DFT results

Mo(C6H6)2* on Mo(321)
functional: detailed balance with unit sticking on rev-vdW-DF2
remark: this method missed its lab check on binding energies
log10 of the desorption rate constant in s⁻¹ (200 °C): -35.6
log10 of the desorption rate constant in s⁻¹ (300 °C): -26.5
log10 of the desorption rate constant in s⁻¹ (400 °C): -20.1

TiBr4 adsorbed on an aluminum-terminated γ-TiAl(110) slab
functional: detailed balance with unit sticking on RPBE//rev-vdW-DF2
remark: the same calculation in rev-vdW-DF2 missed its lab check on binding energies
log10 of the desorption rate constant in s⁻¹ (200 °C): 5.6
log10 of the desorption rate constant in s⁻¹ (300 °C): 7.6
log10 of the desorption rate constant in s⁻¹ (400 °C): 9.0

CHCCHCO adsorbed on Ru(10-11)
functional: detailed balance with unit sticking on r2SCAN+rVV10//rev-vdW-DF2
remark: the same calculation in rev-vdW-DF2 missed its lab check on binding energies
log10 of the desorption rate constant in s⁻¹ (200 °C): -41.0
log10 of the desorption rate constant in s⁻¹ (300 °C): -30.3
log10 of the desorption rate constant in s⁻¹ (400 °C): -22.8

adsorbed SiBr3CH3 on Si–Ti-terminated C54-TiSi2(131) (lattice constants ordered a < b < c)
functional: detailed balance with unit sticking on rev-vdW-DF2
remark: this method missed its lab check on binding energies
log10 of the desorption rate constant in s⁻¹ (200 °C): 4.9
log10 of the desorption rate constant in s⁻¹ (300 °C): 6.9
log10 of the desorption rate constant in s⁻¹ (400 °C): 8.3

cyclo[CH(CH3)CH2CH2CH2CH2] adsorbed on Rh(211)
functional: detailed balance with unit sticking on r2SCAN+rVV10//rev-vdW-DF2
remark: the same calculation in rev-vdW-DF2 missed its lab check on binding energies; the slab's lower magnetic state isn't used
log10 of the desorption rate constant in s⁻¹ (200 °C): 5.2
log10 of the desorption rate constant in s⁻¹ (300 °C): 7.3
log10 of the desorption rate constant in s⁻¹ (400 °C): 8.6

AlI3 on the Al/Rh-terminated (110) surface of RhAl
functional: detailed balance with unit sticking on optB88-vdW//rev-vdW-DF2
remark: the same calculation in rev-vdW-DF2 missed its lab check on binding energies; some starts fell apart, so it may be short-lived
log10 of the desorption rate constant in s⁻¹ (200 °C): -13.9
log10 of the desorption rate constant in s⁻¹ (300 °C): -8.6
log10 of the desorption rate constant in s⁻¹ (400 °C): -4.9

Si3H8 on Si-terminated h-MoSi2(10-11)
functional: detailed balance with unit sticking on r2SCAN+rVV10//rev-vdW-DF2
remark: the same calculation in rev-vdW-DF2 missed its lab check on binding energies
log10 of the desorption rate constant in s⁻¹ (200 °C): 11.6
log10 of the desorption rate constant in s⁻¹ (300 °C): 12.3
log10 of the desorption rate constant in s⁻¹ (400 °C): 12.8

PH3 adsorbed on Al/Co-terminated CoAl(110)
functional: detailed balance with unit sticking on rev-vdW-DF2
remark: this method missed its lab check on binding energies
log10 of the desorption rate constant in s⁻¹ (200 °C): -1.2
log10 of the desorption rate constant in s⁻¹ (300 °C): 1.7
log10 of the desorption rate constant in s⁻¹ (400 °C): 3.7

cyclo[CH2CH2CH2CH2CH2CH2CHCH] adsorbed on Ir(211)
functional: detailed balance with unit sticking on RPBE//rev-vdW-DF2
remark: the same calculation in rev-vdW-DF2 missed its lab check on binding energies
log10 of the desorption rate constant in s⁻¹ (200 °C): 6.4
log10 of the desorption rate constant in s⁻¹ (300 °C): 8.4
log10 of the desorption rate constant in s⁻¹ (400 °C): 9.8

CH3I(ads) on NiSi2(111) with Si termination
functional: detailed balance with unit sticking on r2SCAN+rVV10//rev-vdW-DF2
remark: the same calculation in rev-vdW-DF2 missed its lab check on binding energies
log10 of the desorption rate constant in s⁻¹ (200 °C): 11.2
log10 of the desorption rate constant in s⁻¹ (300 °C): 11.7
log10 of the desorption rate constant in s⁻¹ (400 °C): 12.1

SiO(ads) on Al3Ti(110) with Al termination
functional: detailed balance with unit sticking on RPBE//rev-vdW-DF2
remark: the same calculation in rev-vdW-DF2 missed its lab check on binding energies; some starts fell apart, so it may be short-lived
log10 of the desorption rate constant in s⁻¹ (200 °C): -2.9
log10 of the desorption rate constant in s⁻¹ (300 °C): 0.5
log10 of the desorption rate constant in s⁻¹ (400 °C): 2.8

Ni(tmeda)Cl2 adsorbed on Ni/Si-terminated NiSi(010) (axes b < a < c), tmeda: tetramethylethylenediamine
functional: detailed balance with unit sticking on r2SCAN+rVV10//rev-vdW-DF2
remark: the same calculation in rev-vdW-DF2 missed its lab check on binding energies; may be bound too weakly, as this method favours another spin; some starts fell apart, so it may be short-lived
log10 of the desorption rate constant in s⁻¹ (200 °C): -9.1
log10 of the desorption rate constant in s⁻¹ (300 °C): -4.4
log10 of the desorption rate constant in s⁻¹ (400 °C): -1.2